DFT results

HfTaNb4N6 (Pm), uniaxial strain ε = -3.6% along [010] / DFT (r2SCAN) / volume: 10.6 Å³ per atom